1. Ga3Al4P4As3 in R3m: r2SCAN meta-GGA cell parameter a 3.926 Å, unit-cell edge length c 67.38 Å
2. Sr2Cu2SiGe3 in Pm, No. 6: PET-MAD-S 1.6 (machine-learned potential) volume per atom 20.3 A^3/atom
3. La3PtTe2 in I4/mmm, (100) surface, 6.7 Å film: HSE06 hybrid DFT (remark: doubtful: it includes the strain energy of another functional's geometry) γ_surf 0.76 J m⁻²
4. CaAl2SiO6 in Cc, Ge substituting for Al (4-fold site), 1 in 8: MACE-MPA-0 (machine-learned potential) substitutional energy 3.95 eV
5. Mn2FeB2 in P4/mbm, No. 127, neutral B vacancy (V_B), supercell size: 40 atoms: PBEsol+DMFT largest lasting magnetic moment of any d shell in the paramagnetic regime 1.516 μB, max. instantaneous d moment 2.332 μB
6. LiIrF6 in R-3, No. 148, Li-site Ca (Ca_Li), 1 of 4 replaced: DFT (PBEsol) near-Fermi-level density of states (DOS, window half-width ≈ 0.4 eV) 0.521 states/eV per atom, DOS spin polarization near E_F -84.51 %, total magnetization of the cell 7 μB, max. atomic spin moment m_s 0.956 μB
7. Ta3NbPt5 in Imm2, No. 44: PET-OMat-S (machine-learned potential) Hill shear modulus 69.48 GPa, VRH Young's modulus 188.8 GPa, ω_max(Γ) of the simulation cell 209.0 cm⁻¹, mixing energy relative to Ta4Pt5 and Nb4Pt5 in the I4/mmm structure -1.187 meV/atom, VRH Poisson's ratio 0.359, longitudinal wave velocity of the polycrystalline aggregate 4.195 km/s
8. YRhAu2 in I-4m2, No. 119, neutral interstitial Xe (Xe_i), supercell size: 32 atoms: DFT (PBEsol) (remark: doubtful: a label or description may not fit the structure that was computed) near-Fermi-level density of states (DOS, window half-width ≈ 0.4 eV) 0.416 states/eV per atom
9. KBiSTe in R3m, No. 160: DFT (PBEsol) lowest Γ-point phonon frequency excluding acoustic modes (imaginary reported as negative) 70.71 cm⁻¹
10. GdB2 in P6/mmm: HSE06 hybrid DFT total magnetic moment per atom 2.49 μB/atom
11. Tl5Te2Br in I4/mcm: HSE06 hybrid DFT theoretical maximum bandgap in the neighbourhood of the Fermi energy 0.522 eV, theoretical gap between the highest occupied and lowest unoccupied levels 0.522 eV
12. Ba2ZnSn in P21/m, Ge substituting for Sn, 1 in 8: DFT (PBEsol) substitutional energy 0.29 eV
13. Zr3SnN in Cmcm, Al substituting for Sn, 1 in 6: r2SCAN+SOC near-Fermi-level density of states (DOS, window half-width ≈ 0.4 eV) 0.473 states/eV per atom
14. AgInSbS4 in Imma: BEEF-vdW ΔH_f -0.34 eV/atom
15. Cu2HfP2 in P-3m1, No. 164: r2SCAN meta-GGA volume per atom 15.2 A^3/atom
16. CuSn2GaO4 in C2/m, (100) surface, 11.3 Å film: SevenNet-l3i5 (machine-learned potential) γ_surf 0.21 J m⁻²
17. Cu6Ru6Nb3Ir in P3m1, No. 156: r2SCAN meta-GGA ΔH_f -0.03 eV/atom
18. BaCuMnSe3 in Cmcm, (110) surface, 7.6 Å film: DFT (PBEsol) γ_surf 0.39 J m⁻²
19. HfTiTe4 in P2/m, No. 10, Hf-site Bi (Bi_Hf), 1 of 4 replaced: optB88-vdW near-Fermi-level density of states (DOS, window half-width ≈ 0.4 eV) 0.346 states/eV per atom
20. (10-11)-oriented Sc4S surface in R-3m, No. 166, film 8.8 angstroms in thickness: r2SCAN meta-GGA (remark: doubtful: the cells may differ in a second way, such as a distortion that only some of them made, so their differences needn't come from the stated change) electron work function 3.55 eV
21. L12 Pt3Ag in Pm-3m, Re substituting for Pt, 1 in 24: HSE06 hybrid DFT near-Fermi-level density of states (DOS, window half-width ≈ 0.4 eV) 0.598 states/eV per atom
22. (10-10)-oriented Ti3TaNb2Ru6 surface in P-3m1, No. 164, film 3.8 angstroms in thickness: r2SCAN meta-GGA γ_surf 2.64 J m⁻²
23. CdZn3O4 in R-3m, No. 166: PBEsol+D3 (remark: doubtful: it includes the strain energy of another functional's geometry) ΔH_f -1.43 eV/atom
24. La2RuZn4 in P4/nmm: PBEsol+DMFT largest lasting magnetic moment of any d shell in the paramagnetic regime 0.054 μB, max. instantaneous d moment 1.431 μB, ratio of the quasiparticle effective mass to the band mass 1.050
25. Pd4In3Al in P4/mmm, No. 123, In-site Cd (Cd_In) (next to 1 Al, 5 In and 8 Pd), 1 of 12 replaced: r2SCAN+SOC near-Fermi-level density of states (DOS, window half-width ≈ 0.4 eV) 0.299 states/eV per atom
26. LaYCu2O4 in P-3m1, No. 164, O-site F (F_O) (site 2 of 2), 1 of 16 replaced: HSE06 hybrid DFT theoretical maximum bandgap in the neighbourhood of the Fermi energy 2.347 eV, theoretical gap between the highest occupied and lowest unoccupied levels 0.600 eV, total magnetization of the cell 1 μB, max. atomic spin moment m_s 0.205 μB
27. (101)-oriented LaAgOSe surface in P4/nmm, No. 129, film 11.2 angstroms in thickness: DFT (PBEsol) electron affinity (EA) 1.98 eV
28. Ag2CO3 in P-6, No. 174, C-site B (B_C) (site 1 of 3), 1 of 6 replaced: DFT (PBEsol) substitutional energy -2.08 eV
29. C14 TaCo2 in P6_3/mmc, No. 194, Ta-site Sc (Sc_Ta), 1 of 12 replaced: r2SCAN meta-GGA near-Fermi-level density of states (DOS, window half-width ≈ 0.4 eV) 1.168 states/eV per atom, DOS spin polarization near E_F -16.40 %, total magnetization of the cell 36.55 μB, max. atomic spin moment m_s 1.696 μB
30. (100)-oriented NbRhNi surface in Amm2, No. 38, film 13.5 angstroms in thickness: HSE06 hybrid DFT near-Fermi-level density of states (DOS, window half-width ≈ 0.2 eV) 0.396 states/eV per atom
31. Fe8N, (101) film, about 8 Å thick: r2SCAN meta-GGA theoretical electronic band gap 0.00 eV
32. Y2LuAlO6 in R-3, neutral Y vacancy, 30-atom cell: r2SCAN+D3(BJ)-ATM total magnetization of the cell 3 μB, max. atomic spin moment m_s 0.547 μB